First-principles data

* m-HfO2 (001) slab in vacuum (P21/c, 6 cation layers), 2 × 1 lateral supercell, no passivation, Nb_Hf ×1 and N_O ×1 per 53 Å² cell, dopants in the outermost cation plane: r2SCAN+rVV10 (remark: not checked against measurements) ECN_av(Nb) 4.1, average bond length d_avg at the Nb site 1.909 angstrom, mean Bader charge qB of niobium 2.63 e, mean number of cations bound to N 4, average bond length d_avg at the N site 2.120 angstrom, mean Bader charge qB of nitrogen -1.59 e